Formula	System	Method	Remark	Quadrupole coupling C_Q of ¹⁷O [MHz]
low-density a-InGaZnO₄ (ρ = 4.75 g/cm³)	O atom (bonded to 2 Ga and 1 Zn at 1.87 to 2.03 Å), defect-free, melt-quenched sample 5	LAK on r2SCAN geometries	such values missed their lab check; a learned potential made the glass; the sign means little, as η is near 1	4.90